Compound  System  Method  Remark  ¹⁷O NMR quadrupolar coupling parameter C_Q [MHz]  Asymmetry parameter η of the electric field gradient tensor
InGaZnO$_{4}$ (amorphous, low density, 4.75 g/cm³)  O atom (bonded to 1 In, 1 Ga and 2 Zn; 3.06 Å from the defect) at an O vacancy (charge +2; the missing O was bonded to 1 In and 2 Ga; nearest metals In at 2.0 Å, Ga at 2.7 Å, Ga at 3.0 Å, Ga at 3.2 Å and Ga at 3.7 Å)  r2SCAN meta-GGA  such values missed their lab check; a learned potential made the glass; includes a lasting rearrangement of the glass  4.19  0.17